{"compound": "interstitial H in amorphous In-Ga-Zn oxide (In:Ga:Zn = 1:1:2)", "method": "DD-PBE0", "remark": "a learned potential made the glass; the activation energy is too high, to judge by measurements", "std. dev. over samples of the long-range hopping barrier from the deepest site, charge +1 [eV]": 0.15}
{"compound": "H at an interstitial site in a-InGaZnO4", "method": "HSE06", "remark": "a learned potential made the glass; the activation energy is too high, to judge by measurements", "std. dev. over samples of the long-range hopping barrier from the deepest site, charge +1 [eV]": 0.16}